At the r²SCAN level, a (101)-oriented BiIn2P surface (space group I-42d) shows a surface energy σ of 0.6 J m-2.